According to AM05, Ba9In4 [P-1] has a near-Fermi-level density of states (DOS, window half-width ≈ 0.4 eV) of 1.106 states/eV per atom.

At the optB86b-vdW level, Hf3Rh2Al3 [P-62m] shows a near-Fermi-level density of states (DOS, window half-width ≈ 0.4 eV) of 0.506 states/eV per atom.

At the OFR2 level, the (1 0 0) face of Sr2In2Al [C2/m] (film thickness 10.4 Å) (remark: doubtful: it includes the strain energy of another functional's geometry) shows an E_surf of 0.88 J m-2.

According to SevenNet-0 (machine-learned potential), the (11-20) surface of Y2Ni2Te [P-6m2] (4.0 Å film) has an E_surf of 0.84 J m-2.

At the HSE06 level, Cd3HgSe3Te [P3m1] shows a calculated largest energy gap near the Fermi level of 0.480 eV and a calculated energy gap between occupied and unoccupied states of 0.480 eV.

According to PBEsol, the (1 0 1) face of Mg2Au3Bi [P4/mmm] (film thickness 6.3 Å) has a work function Φ of 3.77 eV.

At the vdW-DF-C09 level, Ta2MoCo [P4/mmm] (remark: doubtful: it includes the strain energy of another functional's geometry) shows a heat of formation of -0.16 eV/atom.

At the EV93 level, InSiTe3 [P-31m] shows a calculated largest energy gap near the Fermi level of 0.717 eV and a calculated energy gap between occupied and unoccupied states of 0.717 eV.

According to N12, the (0 0 1) face of KGeTe3 [P-1] (film thickness 19.6 Å) (remark: doubtful: it includes the strain energy of another functional's geometry) has an E_surf of 0.19 J m-2.

According to BEEF-vdW, Ta substituting for Nb in NbMoB2 [Amm2] (1 in 7) (remark: doubtful: it includes the strain energy of another functional's geometry) has a ΔE_sub of -0.03 eV.

According to LDA, a neutral O interstitial in MgCu6O8 [Fm-3m] (30-atom simulation cell) has a near-Fermi-level density of states (DOS, window half-width ≈ 0.4 eV) of 0.521 states/eV per atom.

According to PBEsol, the (1 1 1) face of Ta2Co6B [Fm-3m] (film thickness 4.2 Å) has a mean distance to the closest neighbouring atom of 2.031 Å, a distance between the top and bottom atomic planes of the slab of 2.125 Å and a min. internuclear distance of 1.916 Å.

According to r2SCAN, As on the Se site in MgAg2SnSe4 [I-42m] (5% As substitution) has a unit cell dimension a of 5.910 Å, a lattice parameter c of 12.50 Å, a mean dopant-site bond length (CN = 4) of 2.559 Å and a lattice volume change on a per-atom basis of -0.511 %.

According to HSE06+D3, FeC6Sn2N6 [P-3] has a cell volume per atom of 16.6 Å³/atom.

According to r2SCAN, Cd substituting for Tl (8-fold site) in Tl3CoCl5 [I4/mcm] (1 in 12) has a total magnetic moment per cell of 11 μ_B and a largest on-site spin moment of 2.422 μ_B.

According to optPBE-vdW, a neutral Te vacancy (site 1 of 4) in Sn2Ge3SeTe4 [Cm] (supercell size: 30 atoms, reference: pure elements) (remark: doubtful: it includes the strain energy of another functional's geometry) has an E_f of 2.14 eV.

At the r2SCAN level, neutral Cu at an interstitial site in In6AlAs5Sb2 [P1] (supercell size: 28 atoms, reference: pure elements) (remark: doubtful) shows an E_f of 1.72 eV.

At the r2SCAN level, a neutral Sr interstitial in Sr3ScIn12 [P4/mmm] (32-atom simulation cell) shows a greatest distance moved by any host atom of 2.749 Å.

According to PBEsol+D3, a neutral Ba vacancy (site 2 of 2) in Ba2In2O5 [C2/c] (36-atom cell, from the pure elements) (remark: doubtful: it includes the strain energy of another functional's geometry) has an E_f of 9.16 eV.

According to vdW-DF-C09, the (1 0 0) face of KAu3Sn3 [Pmmn] (film thickness 11.6 Å) has a calculated band-gap energy of 0.00 eV.

According to PBEsol, SrMg2F6 [P-31m] (remark: without LO-TO splitting) has a maximum zone-center phonon frequency (no LO-TO splitting) of 461 cm⁻¹.

At the PBEsol level, FePt8 [I4/mmm] shows an isotropic aggregate VS of 2.180 km/s and an elastic-constant Debye temperature TD of 297.5 K.

At the HSE06 level, SrAgCuGe2 [F222] shows a near-Fermi-level density of states (DOS, window half-width ≈ 0.4 eV) of 0.288 states/eV per atom.

According to LDA, WCr4Al [F-43m] has a near-Fermi-level density of states (DOS, window half-width ≈ 0.4 eV) of 0.698 states/eV per atom.